Ti2Co3Al in Cmmm was studied in PBEsol, where its compression modulus equals 184 GPa. Within PBEsol, Ca2Au2Ag2SiGe3 in C2 is found to have a formation energy of -0.43 eV per atom.